DFT results

splitting of chemisorbed SiFCH3 into adsorbed SiCH3 and a fluorine adatom on Si-terminated CoSi2(111) / optB88-vdW//rev-vdW-DF2 (remark: not checked against measurements) / ΔEr (each adsorbed species calculated separately): 0.28 eV
clean C54 TiSi2(001) surface, C atom (in C5H5Co; bonded to H, 2 C and Co; one of 5 alike) of reacted CoCp(CO)2 (split into C5H5Co (on Si and Ti), CO (on Ti) and CO (on Si and Ti)), at a coverage of 0.64/nm² / r²SCAN on r²SCAN+rVV10 geometries (remark: the thin slab distorts; the surface is metastable, as it has a lower form; other products may be lower) / Bader charge on C in the ground state: -0.08 e / Bader charge on core-ionised C, counting the hole's positive charge: -1.23 e / core-hole-induced increase in the adsorbate's Bader electron count (overestimates CT): 0.82 / difference between the highest and lowest initial-state C 1s shifts of like atoms: 0.37 eV
nitrided SiO2 on the polar faces of 4H-SiC, C atom (bonded to 1 H at 1.09 Å and 3 Si at 1.98 to 2.01 Å; 4.8 Å from the defect's centre; 0.5 Å into the amorphous SiO2 from the interface at the Si face (0001) of 4H-SiC) at interstitial H (charge -1; 5.3 Å into the amorphous SiO2 from the interface at the Si face (0001) of 4H-SiC) in a stack / HSE06 ΔSCF (remark: atoms' shifts narrowly missed their lab check; one small model of the interface; atoms move off their sites) / C 1s chemical shift relative to the same atom in the absence of the defect: -0.27 eV
formation of CoH(CH2CHCH2)(NH2)(CO)2 from Co(CH2CHCH2)(CO)2 and NH3 by gas-phase oxidative addition / ωB97X-D3(BJ) (remark: a species has a lower, rearranged form) / Hirshfeld partial charge on Co in the reaction product: 0.05 e
a-InGaZnO4 (6.9 OH/nm²), reaction O-H* + BCl3 → O-BCl2* + HCl (first ligand exchange), calculated in a cell of 1.16 square nanometers / r²SCAN+rVV10 (remark: one patch of a glass that a learned potential made; other bonds change too; the saddle covers only part of the step) / saddle-point distance R(H···Cl) of the bond formed in the reaction: 2.51 angstrom / saddle-point distance R(B···O) of the bond formed in the reaction: 1.37 angstrom / saddle-point distance R(O···H) of the bond broken in the reaction: 0.97 angstrom / saddle-point distance R(B···Cl) of the bond broken in the reaction: 2.17 angstrom
reaction CH2CHC(O)CHCHCHC* + O* → CH2CHC(O)CHCCHC* + OH* on the Rh(111) surface / optB88-vdW//rev-vdW-DF2 (remark: the same calculation in rev-vdW-DF2 missed its lab check) / Ea relative to separately adsorbed reactants: 1.60 eV
Ti2N (space group P4_2/mnm, #136), Ag atom occupying a Ti lattice site, Δμi ≤ 0 and vacancy E_f ≥ 0 as the only bounds on the rich limits, no limits from other compounds / r²SCAN (remark: not checked against measurements) / Ag impurity formation energy in the Ti-rich limit, referenced to bulk Ag: 4.25 eV / Ag impurity formation energy in the N-rich limit, referenced to bulk Ag: 2.05 eV
MoSi2 (space group I4/mmm, #139), randomly placed interstitial O atoms, c = 5.8/100 per lattice site / LDA on PBEsol geometries / electronic density of states at the Fermi energy, N(EF): 0.11 states/(eV atom)
YNi4Si (space group Cmmm, #65), r2SCAN cell and atomic positions, with b > a > c / HSE06 + Boltzmann transport with a constant relaxation time (remark: the same calculation in r2SCAN missed its lab check on Hall coefficients for a constant mean free path) / ordinary Hall effect (OHE) coefficient in a weak a-axis magnetic field at 295 K (negative for electrons): 0.190 ×10⁻¹⁰ m³/C / ordinary RH (B ∥ b, B → 0, 295 K): 0.312 ×10⁻¹⁰ m³/C / ordinary weak-field Hall coefficient at 295 K with the field along the c axis (negative for electron-like carriers): -0.698 ×10⁻¹⁰ m³/C / directionally averaged low-field Hall coefficient R0 at T = 295 K: -0.065 ×10⁻¹⁰ m³/C
cyclo[C(CH2CH3)(O)CHCHCHCHCH]_ad + O_ad → cyclo[C(CH2CH3)(O)CCHCHCHCH]_ad + OH_ad on the (321) surface of Mo / harmonic transition-state theory on RPBE//rev-vdW-DF2 / log10 of the forward rate coefficient in s⁻¹ per surface site at 200 °C, for unit coverages of the reactants: -3.9 / log10 of the forward rate coefficient in s⁻¹ per surface site at 300 °C, for unit coverages of the reactants: -1.0 / log10 of the forward rate coefficient in s⁻¹ per surface site at 400 °C, for unit coverages of the reactants: 1.1 / log10 of the reverse rate coefficient in s⁻¹ per surface site at 300 °C, for unit coverages of the reacting species: 5.6
ZnO (space group P6_3mc, #186), WZ, (10-10)[0001] shear loading, other σij = 0 / r²SCAN / minimum eigenvalue of the acoustic tensor at 21% shear strain: 17.0 GPa / minimum eigenvalue of the acoustic tensor at 28% shear strain: 4.6 GPa
TiN(111), with a full layer of O in the places of the next N, and H on one O in three, reaction O-H* + MoO2Cl2 → O-MoOCl2(OH)* at a full inhibitor layer of trimethoxy(propyl)silane (bound by Si(nPr)(OMe)3 + H* → SiC5H13O2* + CH4O; 1.8 per nm²), 1.62 nm² cell, gas at 10 Pa / transition-state theory on optB88-vdW//r²SCAN+rVV10 (remark: not checked against measurements; from a constrained structure, not a true saddle; the adsorbed precursor is ionized, so this holds only at about one per cell; the product can fall back, so it assumes a further step that takes 1 s; with estimated vibrations) / log10(net TOF / s⁻¹) at 250 °C, without competing reactions: -3.6 / log10(net TOF / s⁻¹) at 400 °C, without competing reactions: -5.8 / log10(net TOF / s⁻¹) at 550 °C, without competing reactions: -7.2